DFT results

Task: estimate the r²SCAN+rVV10 result for BaSnO3 with the perovskite structure (R-3m phase, (111) film, biaxial strain of +2%) (remark: not checked against measurements; functionals give different space groups).
Answer: effective coordination number (ECoN) of Sn 6, greatest distance of any Sn atom from its ideal site 0.00 Å and greatest distance of any O atom from its ideal site 0.00 Å

Task: estimate the TASK result for interstitial H near the pseudomorphic Al0.25Ga0.75N/GaN(0001) interface (2.5 Å into the Al0.25Ga0.75N from interface 1, the Ga face, (0001), of GaN against Al0.25Ga0.75N, bonded to 1 Ga + 1 N at charge +1, bonded to 1 Al + 2 Ga at charge -1) (remark: one site in one model; one charge is only metastable; its depth differs with its charge; the same calculation in HSE06 missed its lab check).
Answer: +1/0 trap level above the GaN valence band edge 3.32 eV

Task: estimate the rev-vdW-DF2//r²SCAN+rVV10 result for Mo(C6H6)2 adsorbed on a full inhibitor layer of acetic acid (bound by AcOH → C2H3O* + O* + ½ H2; 3.9 per nm²), less one molecule per cell, on clean (110) surface of molybdenum (1.54 nm² periodic slab model) (remark: not checked against measurements; a structure isn't fully relaxed).
Answer: energy change on adsorption of the intact molecule (negative if bound) -0.99 eV

Task: estimate the PBEsol on r²SCAN+rVV10 geometries result for a shorted capacitor of polar (Pca21) Hf0.5Zr0.5O2 (001) between Mo(110) electrodes (8 cation planes thick, ordered alloy, bcc Mo strained to fit the film, abrupt single-domain model, polarization counted from cubic fluorite, with 1/6 O removed for each outermost cation at its top interface, polarized away from the top interface) (remark: not checked against measurements).
Answer: ΔΦ_Bn (top interface, vs. stoichiometric interface) 0.06 eV

Q: What does ωB97M(2)//PBE0-D3(BJ) give for the gas-phase reaction AlH(CH3)Br → AlH(CH3) + Br (remark: not checked against measurements)?
A: The ΔH_298K of reaction is 441.5 kJ/mol.

Q: What does r²SCAN with HSE06 band edges + a polaron self-interaction correction give for Be_{Ga} in IGZO (ZnInGaO4) in R3m, no. 160 (remark: the host's gap may be too narrow; the carriers probably lie mostly on the host's atoms; this method missed its lab check)?
A: The (0/-) charge transition level above the VBM is 1.49 eV and the (0/-) charge transition level below the CBM is 1.53 eV.

Task: estimate the PBE0-D3(BJ)//ωB97X-D3(BJ) result for the gas-phase dissociative ionization e⁻ + CH2ClBr → CH2Cl⁺ + Br + 2 e⁻.
Answer: thermodynamic threshold (T = 0 K) 11.53 eV

Q: What does HISS give for O_{i} in bixbyite diindium trioxide (N↑ − N↓ equivalent to 1 μB at q = +1 and 0 μB at q = 0) (remark: such values missed their lab check)?
A: The lattice relaxation energy in charge state +1, starting from the relaxed structure of charge state 0 is 1.41 eV, the Huang-Rhys parameter for charge state +1, from the relaxed geometry of charge state 0 is 39, the effective vibrational quantum ħΩ at charge +1 along the generalized coordinate Q between charge states +1 and 0 is 33 meV, the lattice relaxation energy in charge state 0, starting from the relaxed structure of charge state +1 is 1.69 eV, the Huang-Rhys parameter for charge state 0, from the relaxed geometry of charge state +1 is 40 and the effective vibrational quantum ħΩ at charge 0 along the generalized coordinate Q between charge states +1 and 0 is 40 meV.

Task: estimate the r²SCAN+rVV10 result for magnesium and zirconium co-doped AlN, rocksalt phase, at 16.7% and 16.7% of the cation sites, respectively (fully relaxed, single Al32Mg8Zr8N48 SQS).
Answer: mean Bader charge on Al atoms 2.53 e, mean Bader charge on Zr atoms 2.35 e, mean Bader charge on Mg atoms 1.71 e and mean Bader charge on N atoms -2.36 e

Task: estimate the r²SCAN+rVV10 result for the etch step (*O)2SiF2 + H2S(g) → (*O)SiF2(SH) + *OH (H2S breaking the Si-O back bond; once the site has reacted with 1 HF) on α-cristobalite SiO2(101) slab terminated by 4.9 single Si–OH groups per nm² of surface (lateral cell size: 1.63 nm²) (remark: not checked against measurements).
Answer: adsorption energy E_ads before reaction (negative = exothermic) -0.49 eV, ΔE_rxn from isolated reactants to product 0.41 eV and ΔE_r for the best of the sites examined (separated reactants to product) 0.29 eV

Task: estimate the r²SCAN+rVV10 result for ferroelectric orthorhombic (Pca2_1) ZrO2(001) sandwiched between RuAl(110) electrodes under short-circuit conditions (8 cation planes thick, CsCl-type RuAl strained to fit the film, abrupt single-domain model, polarization counted from cubic fluorite, at the interface that the polarization points away from) (remark: not checked against measurements).
Answer: areal density of Zr(film)–Ru(electrode) contacts 12.5 per nm², length of the shortest contact between zirconium in the film and ruthenium in the electrode 2.74 Å, average Zr(film)–Ru(electrode) contact distance 3.32 Å, areal density of Zr(film)–Al(electrode) contacts 6.3 per nm², length of the shortest contact between zirconium in the film and aluminum in the electrode 2.97 Å and average Zr(film)–Al(electrode) contact distance 3.08 Å

Q: What does PBE0-D3(BJ) give for gaseous ZnMe(Me-amd) (Me-amd: N,N'-dimethylacetamidinato)?
A: The dipole moment is 2.62 D, the HOMO level is -5.71 eV, the calculated ε_LUMO − ε_HOMO is 5.40 eV, the zero-point correction is 435.5 kJ/mol, the molar entropy under standard conditions of pressure, 298 K is 463 J/(mol K) and the strongest infrared absorption peak, harmonic wavenumber is 1599 cm^-1.